[GFN1-xTB (tight binding)] Si3Ge7 in R3m, +1% biaxial strain in the (0001) plane: volume = 24 Å³/atom